Simulation summary

Compound & System & Method & Remark & Log10 of the net rate per site in s⁻¹, ignoring competing reactions (150 °C) & Log10 of the net rate per site in s⁻¹, ignoring competing reactions (250 °C) & Log10 of the net rate per site in s⁻¹, ignoring competing reactions (350 °C) & Log10 of the net rate per site in s⁻¹, ignoring competing reactions (450 °C) \\
\hline
amorphous Si3N4 with 4.3 F and 4.3 NH per nm² & reaction N-H* + SiMe3(NMe2) → N-SiMe3* + HNMe2 (SiMe3(NMe2) = (dimethylamino)trimethylsilane), 1.16 nm² cell, gas at 10 Pa & transition-state theory on HSE06-D3(BJ)//r2SCAN+rVV10 & r2SCAN+rVV10 missed its lab check on sticking probabilities; its edge-sharing tetrahedra may be unusually reactive; one patch of a glass that a learned potential made; the slab has a lower form & -7.6 & -6.6 & -5.8 & -5.3 \\